| formula | space group | case | method | remark | result |
|---|---|---|---|---|---|
| half-Heusler MgNiBi | F-43m | r2SCAN structure | hybrid DFT (HSE06) | - | average carrier speed at the Fermi level 9.29 ×10⁵ m/s |
| free pair of neutral barium and thallium atoms | - | lowest electronic state found, relative to the separated-atom limit | scalar-relativistic Hartree-Fock | not checked against measurements | interatomic potential energy U(r) at r = 0.9 Å 611.0 eV; interatomic potential energy U(r) at r = 1 Å 389.4 eV; interatomic potential energy U(r) at r = 1.1 Å 252.7 eV |
| bare Co(0001) | - | Cl atom (in Cl2Si; bonded to Si; one of 2 alike) of reacted SiH2Cl2 (split into Cl2Si (on Co) and 2 × H (on Co)), coverage 1.19 per nm² | RPBE ΔSCF on r2SCAN+rVV10 geometries | its lab check passed, but had no case like this; other products may be lower | Cl 2p3/2 XPS peak position on a Fermi-referenced binding-energy scale calibrated with one measured line 199.02 eV |
| bare Si(100), with buckled dimers (p(2×2)) | - | Cl atom (bonded to Ta, and to Si of the surface; one of 2 alike) of intact adsorbed TaCl5, coverage 0.85 per nm² | r2SCAN ΔSCF on r2SCAN+rVV10 geometries | its lab check passed, but had no case like this; partly dissociated, with a bond stretched by over 18%; at best metastable, as a reacted form is lower | BE(Cl 2p3/2) relative to E_vac of the surface prior to adsorption (single-line experimental calibration) 204.46 eV |
| dissociative ionization of gaseous W(CO)₄(OH₂) to W(CO)₄⁺ + H₂O + 2e⁻ by electron impact | - | - | r2SCAN-D4//ωB97X-D3(BJ) | not checked against measurements | thermochemical threshold at 0 K 9.54 eV |
| Ti(CH3CH(CH3)O)2 adsorbed on Si/Ti-terminated Ti5Si3(0001) | - | - | RPBE//rev-vdW-DF2 | the same calculation in rev-vdW-DF2 missed its lab check; its magnetic state may differ from rev-vdW-DF2's; the program warned about an electronic state | formation energy relative to Ti(s), CH₄(g), H₂O(g) and H₂(g) 2.15 eV |
| hydroxylated anatase TiO₂(001), OH_t density = 4.7 nm⁻² (t = terminal) | - | reaction O-Ti(OiPr)3* + H2O → O-Ti(OH)(OiPr)2* + iPrOH (co-reactant's ligand exchange; following O-H* + Ti(OiPr)4 → O-Ti(OiPr)3* + iPrOH; the grafted Ti is bonded to one O and one OH of the surface), surface cell area 1.28 nm² | r2SCAN+rVV10 | other bonds change too; the saddle covers only a later part of the step | lower bound on the TS imaginary frequency 438 1/cm |
| surface dissociation step Al(CH₃)Cl* + * → Al(CH₃)* + Cl* on Al/Co-terminated CoAl(110) | - | - | harmonic transition-state theory on r2SCAN+rVV10//rev-vdW-DF2 | the same calculation in rev-vdW-DF2 missed its lab check on barriers; the slab's lower magnetic state isn't used | log10(k1/s⁻¹), forward step, T = 200 °C 11.2; log10(k1/s⁻¹), forward step, T = 300 °C 11.3; log10(k1/s⁻¹), forward step, T = 400 °C 11.5; log10(k_rev/s⁻¹) at 300 °C, per site at unit coverages 8.5 |
| free pair of neutral ruthenium and palladium atoms | - | lowest electronic state found, relative to the separated-atom limit | scalar-relativistic LDA | not checked against measurements | interatomic potential energy U(r) at r = 0.8 Å 548.4 eV; interatomic potential energy U(r) at r = 0.9 Å 321.0 eV; interatomic potential energy U(r) at r = 1 Å 192.6 eV; interatomic potential energy U(r) at r = 1.1 Å 117.3 eV; interatomic potential energy U(r) at r = 1.2 Å 71.71 eV; interatomic potential energy U(r) at r = 1.3 Å 43.52 eV |
| scission of surface-bound Al(CH₃)₃F into surface-bound Al(CH₃)₂F and CH₃ on the Al/Ir termination of IrAl(110) | - | - | harmonic transition-state theory on rev-vdW-DF2 | this method missed its lab check on barriers; no saddle was found on the path | log10(k_rev/s⁻¹) at 300 °C, per site at unit coverages 7.5 |
| diamond-cubic germanium | - | single vacancy, energetically preferred configuration in each charge state | hybrid DFT (HSE06) | the spin is unsure; a charge isn't stable at this strain | (-1/-2) transition level above the valence band maximum under -2% biaxial (001) in-plane strain, for the lowest-energy orientation 0.137 eV |
| AlSb | F-43m | interstitial As, in the growth that favours it most, with chemical potentials relative to the elements of -0.74 eV for As | r2SCAN+rVV10 with HSE06 band edges | a lower state may be missing; not checked against measurements | defect formation energy at the valence band maximum (q = +1) 2.75 eV; defect formation energy at the valence band maximum (q = 0) 3.41 eV; defect formation energy at the valence band maximum (q = -1) 4.18 eV; defect formation energy at the valence band maximum (q = -2) 6.91 eV; defect formation energy at mid-gap 3.31 eV |
| Fe-doped, O-deficient tetragonal ZrO₂ (P42/nmc) with Fe on 6.25% of cation sites and compensating vacancies on 1.56% of O sites | - | fully relaxed Zr₃₀Fe₂O₆₃ supercell, one special quasi-random structure | HSE06 on r2SCAN+rVV10 geometries | the same calculation in r2SCAN+rVV10 missed its lab check | total energy difference with respect to the polar Pca2_1 polymorph 11.0 meV per formula unit |
| a-SiO₂ (4.1 OH/nm²) | - | reaction O-H* + HBpin → O-B(pin)* + H2 (HBpin = pinacolborane), 1.45 nm² surface unit cell | optB88-vdW//r2SCAN+rVV10 | not checked against measurements; one patch of a glass that a learned potential made; the slab has a lower form | ΔEr for forming the adsorbed products from the non-interacting reactants -1.06 eV; overall reaction energy, separated reactants to separated products -0.98 eV; byproduct desorption energy, E_des 0.09 eV |
| Ge vacancy near the interface of coherently strained Si₀.₅Ge₀.₅ on a Si(001) substrate | - | Si₀.₅Ge₀.₅ side of interface 1, d = 3.5 Å, NN = 2 Ge + 2 Si | TASK | one site in one model; the same calculation in HSE06 missed its lab check | -1/-2 trap level above the Si₀.₅Ge₀.₅ valence band edge 0.22 eV |
| polar orthorhombic (Pca21) Hf₀.₅Zr₀.₅O₂ with Ca on 6.25% of the cation sites and W on 6.25% of the cation sites | - | fully relaxed Hf₁₄Zr₁₄Ca₂W₂O₆₄ supercell, one special quasi-random structure | DFT (r2SCAN) | not checked against measurements | calculated band gap (counting any defect levels) 2.97 eV |
| amorphous In-Zn oxide (In:Zn = 1:3) | - | Zn atom (bonded to 4 O; 3.72 Å from the defect) at an O vacancy holding one H (charge -1; as H on metal; the missing O was bonded to 1 In and 3 Zn; nearest metals Zn at 1.5 Å, Zn at 1.8 Å, In at 2.0 Å, Zn at 2.5 Å and Zn at 3.1 Å) | LAK on r2SCAN geometries | such values missed their lab check; a learned potential made the glass; it may ionize in a larger cell; metals trap two of the electrons, and in HSE06 such forms are almost never as stable as charge +1 | electric quadrupole interaction constant C_Q(⁶⁷Zn) -12.6 MHz |
| beta-gallia | - | interstitial hydrogen, charge +1, Cs symmetry, local vibrational mode: the highest of 3, mainly a stretch of O-H | DFT (r2SCAN) | - | fractional contribution of the defect's hydrogen atom to the kinetic energy of the mode 0.91; squared amplitude of the normalised mass-weighted eigenvector on one O atom at a distance of 1.06 Å from the defect H 0.08 |
| C3≡Si• center with its central Si replaced by B near the polar-face 4H-SiC/SiO₂ interface | - | 4H-SiC(0001) Si-face/SiO₂, interface no. 1, 0.8 Å on the semiconductor side | hybrid DFT (HSE06) | one site in one model; shallow levels aren't counted | energetically favored charge state across the whole 4H-SiC bandgap 0.00 e |
| 4H-SiC (P63mc) doped with bismuth to 1.3×10²¹ cm⁻³ (2.78% of the silicon sites) | - | periodic array of neutral dopants, site beside 4 C (quasi-cubic), at the undoped r2SCAN lattice, a competing form, moved to the site beside 4 C (hexagonal), site symmetry 3m | DFT (r2SCAN) | not checked against measurements | E − E(preferred form, site symmetry 3m) 0.09 eV; average distance from Bi to its nearest neighbors 2.145 Å; shortest bond length around Bi 2.142 Å; maximum Bi–ligand bond length 2.154 Å; Bi off-center displacement 0.00 Å |
| In-Ga-Zn oxide (amorphous, 1:1:4 metal atomic ratio) | - | O atom (bonded to 1 Ga and 3 Zn; 3.56 Å from the defect) at interstitial H (charge +1; as a hydroxyl; nearest metals Ga at 2.5 Å, Zn at 2.5 Å, Zn at 2.5 Å, Zn at 2.6 Å and Zn at 2.9 Å) | DFT (r2SCAN) | not checked against measurements; a learned potential made the glass; without the cell's charged background, about 0.2 eV higher per unit of positive charge; with the core hole its sign may differ | initial-state O 1s core-level shift (CLS) from the mean O binding energy in the defect-free film 0.16 eV; initial-state contribution to the O 1s binding energy shift, referenced to the same atom with no defect present 0.06 eV |
| Ta on Hf's site in free-standing monolayer 1T-HfS2 | - | - | hybrid DFT (HSE06) | not checked against measurements | formation energy when neutral (from bcc Ta and hcp Hf) 2.40 eV |
| coincidence interface of B20 CoSi(001) with Ti(0001) | - | coincidence lattice with 6:15 surface cells, θ = 0°, ε(Ti) = 3.4%, -0.5% | DFT (r2SCAN) | not checked against measurements; an idealized interface; the partner is strained, as a thick film wouldn't be; the partner has distorted; the interface was relaxed in a higher electronic state; its electronic or magnetic state is unsure | work of separation for cleavage within the CoSi, with its interfacial layer left attached 3.43 J/m^2 |
| bare Si(100), with buckled dimers (p(2×2)) versus amorphous Al2O3 with 7.2 OH per nm² | - | initial uptake of SiH3Cl with no inhibitor, precursor at 10 Pa | transition-state theory on r2SCAN+rVV10 (no better than guessing on published processes) | this method missed its lab check on sticking probabilities; first steps on ideal surfaces, not a film's selectivity; one patch of a glass that a learned potential made; the slab has a lower form; this approach missed its lab check on selectivity; uptake on Al2O3 may be too high | log10 of the uptake-rate selectivity for bare Si over Al₂O₃ at 400 °C 0.6; log10 of the uptake-rate selectivity for bare Si over Al₂O₃ at 500 °C 0.6; log10 of the uptake-rate selectivity for bare Si over Al₂O₃ at 600 °C 0.2 |